Y4In2O9 (space group Cm) by DFT (r2SCAN) → density 6.072 g/cm³, mean distance to the nearest neighbour 2.212 Å, lattice constant a 13.97 Å, lattice constant b 3.411 Å, lattice constant c 8.506 Å, β of the conventional cell 100.2 °
rhombohedral AlSc2Y2N5 (space group R3m, No. 160) by evGW0@r²SCAN → calculated band gap 0.85 eV
rhombohedral BiK2LiBr6 (space group R3, No. 146) by PET-MAD-S 1.6 (machine-learned potential) → energy of formation -1.60 eV per atom
Nb3GaC2 (space group P63/mmc) by SOGGA11 → calculated band gap 0.00 eV
tetragonal In4PdNi (space group P4/mmm, No. 123) by hybrid DFT (HSE06) → density of states within about 0.2 eV of the Fermi level 0.310 states/eV per atom
Zn2Pb2SeS3 (space group Pm) by DFT (r2SCAN) → volume 24.8 Å³ per atom
rhombohedral NaH3N3C3O3Cl (space group R3m, No. 160) by HSE06+BSE → binding energy of the lowest direct exciton 3.599 eV, energy of the lowest bright exciton 4.826 eV, refractive index at 589 nm with excitons 1.713
trigonal YLiSe2 (space group P3m1, No. 156) by PET-MAD-S 1.6 (machine-learned potential) → shear modulus (Hill average) 14.46 GPa, Young's modulus (Hill average) 38.52 GPa, elastic constant C11 84.43 GPa, elastic constant C12 19.53 GPa, elastic constant C13 18.31 GPa, elastic constant C33 65.10 GPa
monoclinic HgCdMg2Se4 (space group Pm, No. 6), +1% equibiaxial strain in (100) by DFT (r2SCAN) (remark: doubtful) → mean electronic relative permittivity 5.579, long-wavelength refractive index (mean over directions) 2.362
W2MoRu (space group Fm-3m) by DFT (r2SCAN) → density of states within about 0.2 eV of the Fermi level 1.052 states/eV per atom, mean Fermi velocity 4.075 10⁵ m/s
rhombohedral GaInSc2N4 (space group R3m, No. 160), uniaxial strain ε = +2.4% along [0001] by PET-OMAD-S (machine-learned potential) → energy relative to the unstrained cell 6.543 meV/atom, uniaxial stress, positive in tension 8.104 GPa
tetragonal Cs2Sr2PBi (space group P4mm, No. 99), +1.5% equibiaxial strain in (100) by DFT-PBEsol → energy relative to the unstrained cell 2.173 meV/atom, mean in-plane stress, positive in tension 0.535 GPa